First-principles data

Crystal	Space group	Theory	Result
KCuZrS<sub>3</sub>	Cmcm	the study of doping limits (r²SCAN, against HSE06's band edges)	lowest Fermi level attainable by p-type doping, referenced to the VBM -0.54 eV; E<sub>CBM</sub> − E<sub>pin</sub> for n-type doping -0.15 eV
BeGaSiN<sub>3</sub>	P2<sub>1</sub>	the study of doping limits (r²SCAN, against HSE06's band edges)	lowest Fermi level attainable by p-type doping, referenced to the VBM 1.99 eV; E<sub>CBM</sub> − E<sub>pin</sub> for n-type doping 2.25 eV
wurtzite silicon carbide	-	the study of doping limits (r²SCAN, against HSE06's band edges)	lowest Fermi level attainable by p-type doping, referenced to the VBM -0.64 eV; E<sub>CBM</sub> − E<sub>pin</sub> for n-type doping -1.16 eV
K2HgO2	I4/mmm	the study of doping limits (r²SCAN, against HSE06's band edges)	lowest Fermi level attainable by p-type doping, referenced to the VBM -0.21 eV; E<sub>CBM</sub> − E<sub>pin</sub> for n-type doping -0.57 eV
Ba<sub>2</sub>HfSe<sub>4</sub>	Cmce	the study of doping limits (r²SCAN+rVV10, against HSE06's band edges)	lowest Fermi level attainable by p-type doping, referenced to the VBM 0.14 eV; E<sub>CBM</sub> − E<sub>pin</sub> for n-type doping -0.67 eV
Li<sub>4</sub>HgCd<sub>3</sub>S<sub>6</sub>	P4<sub>2</sub>cm	the study of doping limits (r²SCAN+rVV10, against HSE06's band edges)	lowest Fermi level attainable by p-type doping, referenced to the VBM 0.94 eV; E<sub>CBM</sub> − E<sub>pin</sub> for n-type doping 0.80 eV; doping limit (lesser of n-type and p-type) 0.80 eV
NaBiO3	R-3c	the study of doping limits (r²SCAN, against HSE06's band edges)	lowest Fermi level attainable by p-type doping, referenced to the VBM 1.80 eV; E<sub>CBM</sub> − E<sub>pin</sub> for n-type doping -1.32 eV
Hf3Pt3Sb4	I-43d	the study of doping limits (r²SCAN, against HSE06's band edges)	lowest Fermi level attainable by p-type doping, referenced to the VBM -0.22 eV; E<sub>CBM</sub> − E<sub>pin</sub> for n-type doping 0.09 eV
CsCaSb	P4/nmm	the study of doping limits (r²SCAN+rVV10, against HSE06's band edges)	lowest Fermi level attainable by p-type doping, referenced to the VBM 0.00 eV; E<sub>CBM</sub> − E<sub>pin</sub> for n-type doping -0.45 eV; larger of the n-type and p-type doping limits 0.00 eV
delafossite YCuO2	R-3m	the study of doping limits (r²SCAN, against HSE06's band edges)	lowest Fermi level attainable by p-type doping, referenced to the VBM -0.04 eV
CdZn3Sn4N8	P-4m2	the study of doping limits (r²SCAN+rVV10, against HSE06's band edges)	lowest Fermi level attainable by p-type doping, referenced to the VBM 1.43 eV; E<sub>CBM</sub> − E<sub>pin</sub> for n-type doping -1.61 eV
CsMgAs	P4/nmm	the study of doping limits (r²SCAN, against HSE06's band edges)	lowest Fermi level attainable by p-type doping, referenced to the VBM -0.39 eV; E<sub>CBM</sub> − E<sub>pin</sub> for n-type doping -0.33 eV
Sr7PbS8	P4/mmm	the study of doping limits (r²SCAN+rVV10, against HSE06's band edges)	lowest Fermi level attainable by p-type doping, referenced to the VBM 0.11 eV; E<sub>CBM</sub> − E<sub>pin</sub> for n-type doping 0.61 eV
Hf<sub>3</sub>Si<sub>21</sub>N<sub>32</sub>	P-6	the study of doping limits (r²SCAN, against HSE06's band edges)	lowest Fermi level attainable by p-type doping, referenced to the VBM 0.81 eV; E<sub>CBM</sub> − E<sub>pin</sub> for n-type doping -0.46 eV
Li<sub>2</sub>Ca<sub>2</sub>SbAs	Pmc2<sub>1</sub>	the study of doping limits (r²SCAN+rVV10, against HSE06's band edges)	lowest Fermi level attainable by p-type doping, referenced to the VBM -0.78 eV; E<sub>CBM</sub> − E<sub>pin</sub> for n-type doping -0.24 eV
CaIn<sub>2</sub>As<sub>2</sub>	P6<sub>3</sub>/mmc	the study of doping limits (r²SCAN+rVV10, against HSE06's band edges)	lowest Fermi level attainable by p-type doping, referenced to the VBM -1.20 eV; E<sub>CBM</sub> − E<sub>pin</sub> for n-type doping -0.17 eV